* bond cleavage in adsorbed SiI$_2$CH$_3$ yielding SiICH$_3$* + I* on the Mo/Si termination of tetragonal MoSi$_2$(110): harmonic transition-state theory on r2SCAN+rVV10//rev-vdW-DF2 (remark: the same calculation in rev-vdW-DF2 missed its lab check on barriers; further bonds break past the saddle) log10 of the rate constant of the forward reaction in s⁻¹ at 200 °C 11.1, log10 of the rate constant of the forward reaction in s⁻¹ at 300 °C 11.4, log10 of the rate constant of the forward reaction in s⁻¹ at 400 °C 11.6, log10 of the reverse rate constant in s⁻¹ at 300 °C, per site at unit coverages 12.6
* zinc-blende SiGe, V$_{\mathrm{Si}}$-O$_{\mathrm{i}}$ pair, an ordered alloy, net spin 1 μB at charge -1 and 0 μB at charge -2: HSE06 (remark: the same atoms are lower as another defect) ΔQ in the one-dimensional configuration coordinate diagram (-1/-2) 2.44 amu^½ Å, peak atomic displacement for the -1/-2 charge-state pair 0.14 Å
* the reaction CoH(PF3)4* → Co(PF3)4* + H* on Co/Si-terminated CoSi(100) precovered with 5.1 CH3 per nm², 1.56 nm² cell: optB88-vdW//rev-vdW-DF2 (remark: the same calculation in rev-vdW-DF2 missed its lab check on clean surfaces' barriers; the barrier may be too high, as the path starts above the reactants' lowest state; the clean surface's value is doubtful) transition-state destabilization relative to the clean surface, both energies referenced to the gas (positive = less stable) 0.40 eV
* α-cristobalite SiO2(101) with 4.9 single silanols per nm², band of the Si-O stretch of OH bonded to Hf and Si (one mode per cell) at the reacting site after the step O-H* + HfCp(NMe2)3 → O-Hf(NMe2)3* + CpH, 1.6 nm² cell: PBEsol (remark: not checked against measurements; the product may have lower forms) out-of-plane IR intensity per cell 120 km/mol
* the reaction IrCl(CO)3* + Al* → Ir(CO)3* + AlCl* on Ir(111) precovered with 11.6 Al per nm², 1.03 nm² cell: r2SCAN+rVV10//rev-vdW-DF2 (remark: the same calculation in rev-vdW-DF2 missed its lab check on clean surfaces' barriers; the surface itself rearranges; an adsorbed state may be short-lived; it may split as it lands; the layer rearranges into a higher form than its reference, and a lower one may exist; the barrier may be too high, as the path starts above the reactants' lowest state; the search may have missed a lower arrangement of the layer; the path may rise further; only an estimate, as no saddle converged) activation energy relative to the separately adsorbed reactants 2.07 eV
* the reaction Al(C2H5)2* + Ti(CH3)Cl3* → Al(C2H5)2Cl* + Ti(CH3)Cl2* on Al-terminated Al3Ti(110): r2SCAN+rVV10//rev-vdW-DF2 (remark: the same calculation in rev-vdW-DF2 missed its lab check; may include the slab's own magnetism; further bonds break past the saddle) activation energy relative to the separately adsorbed reactants 0.53 eV
* amorphous indium zinc oxide with an atomic In:Zn ratio of 2:1, O atom (bonded to 3 In and 1 Zn; to 2 In and 1 Zn without the defect; 3.07 Å from the defect) at an O vacancy (charge 0; the missing O was bonded to 3 In; nearest metals In at 1.9 Å, In at 2.0 Å, In at 2.5 Å, Zn at 3.0 Å and Zn at 3.1 Å): LAK on r2SCAN geometries (remark: such values missed their lab check; a learned potential made the glass) ¹⁷O QCC (C_Q) 2.93 MHz
* amorphous gallium zinc oxide with an atomic Ga:Zn ratio of 1:5, Zn atom (bonded to 4 O; 2.15 Å from the defect) at an O vacancy holding two H (charge +2; as one H on metal and a hydroxyl; the missing O was bonded to 1 Ga and 3 Zn; nearest metals Ga at 1.7 Å, Zn at 2.1 Å, Zn at 2.1 Å, Zn at 2.3 Å and Zn at 3.4 Å): LAK on r2SCAN geometries (remark: such values missed their lab check; a learned potential made the glass) nuclear quadrupole coupling constant C_Q of ⁶⁷Zn -26.8 MHz
* short-circuited Rh(111)/wurtzite Al$_{0.86}$Sc$_{0.14}$N(0001)/Rh(111) capacitor, 8 cation planes thick, ordered alloy with zigzag chains of the rarer cation, fcc Rh strained to fit the film, abrupt single-domain model: TASK on r2SCAN+rVV10 geometries (remark: the same calculation in HSE06 missed its lab check) electron Schottky barrier height with polarization pointing away from the interface 2.67 eV, electron Schottky barrier height with polarization pointing toward the interface 2.76 eV, hole barrier height for polarization directed away from the interface 1.86 eV, hole barrier height for polarization directed toward the interface 1.77 eV
* reaction TiCp2* → Ti(cyclo[CCHCHCHCH])(Cp)* + H* on Si-terminated TiSi(210) (axes b < c < a): harmonic transition-state theory on rev-vdW-DF2 (remark: this method missed its lab check on barriers; an adsorbate's ring lies on the surface, and has nearly left its metal) log10 of the reverse rate constant in s⁻¹ at 300 °C, per site at unit coverages 5.2
* VN in No. 225, in tension along [110], other stresses relaxed: RPBE (remark: in r2SCAN the structure is unstable, or nearly so, even before it's strained) true stress in tension at 45% strain 46.5 GPa
* single Rh adatom at a close-packed step on the Nb(110) surface: transition-state theory on r2SCAN+rVV10 with PBEsol's prefactor (remark: this method missed its lab check on barriers; the program warned about an electronic state; the slab's magnetism may be an artefact) k$_{hop}$,down per path (T = 25 °C) 2e-11 s⁻¹, k$_{hop}$,down per path (T = 100 °C) 7.9e-07 s⁻¹, k$_{hop}$,down per path (T = 250 °C) 0.14 s⁻¹, k$_{hop}$,down per path (T = 400 °C) 110 s⁻¹
* amorphous gallium zinc oxide with an atomic Ga:Zn ratio of 2:1, Ga atom (bonded to 4 O; 3.81 Å from the defect) at an O vacancy holding one H (charge +1; as H on metal; the missing O was bonded to 2 Ga and 1 Zn; nearest metals Ga at 1.8 Å, Zn at 2.1 Å, Ga at 2.7 Å, Ga at 3.6 Å and Ga at 3.6 Å): r2SCAN (remark: such values missed their lab check; a learned potential made the glass) ⁷¹Ga C_Q -12.4 MHz, quadrupolar asymmetry 0.55
* rutile TiO2 with 1 Be for Ti and 1 W for Ti in 16 formula units, lowest arrangement found, stress-free, space group P1, the ideal rutile cell's axes a ≤ b: PBEsol (remark: not checked against measurements; the rutile cell is partly reconstructed; the rutile cell can't hold a distortion that may lower it; undoped rutile TiO2 comes out much too soft; includes local shifts around the defects) average polar displacement of Ti along a 0.016 Å, average polar shift of Ti in the b direction 0.018 Å, mean Ti polar displacement ⟨u$_c$⟩ 0.000 Å
* amorphous indium gallium zinc oxide with an atomic ratio of In:Ga:Zn = 5:1:3, Zn atom (bonded to 4 O; 3.25 Å from the defect) at interstitial H (charge +1; as a hydroxyl; nearest metals Zn at 2.6 Å, In at 2.6 Å, In at 2.7 Å, In at 2.7 Å and In at 2.8 Å): r2SCAN (remark: not checked against measurements; a learned potential made the glass; without the cell's charged background, about 0.2 eV higher per unit of positive charge; with the core hole its sign may differ) initial-state contribution to the Zn 1s binding energy shift from the average over Zn atoms in the defect-free film -0.04 eV, initial-state zinc 1s core-electron binding energy minus that of the same atom without the defect 0.02 eV
* reaction [TiO(C$_2$H$_4$O$_2$)(H$_2$O)$_4$]²⁺ + C$_2$H$_4$O$_2$ ⇌ [TiO(C$_2$H$_4$O$_2$)$_2$(H$_2$O)$_3$]²⁺ + H$_2$O in aqueous solution, ligand, in any protonation state: acetate: ωB97M-V/SMD//B3LYP-D4 with no outer waters (remark: not checked against measurements, and ωB97M-V/SMD's mean absolute error on binding constants is 9.3 log units) log10 equilibrium constant (25 °C) -3.2, standard Gibbs energy of reaction (Δ$_r$G°) at 25 °C 18.2 kJ mol⁻¹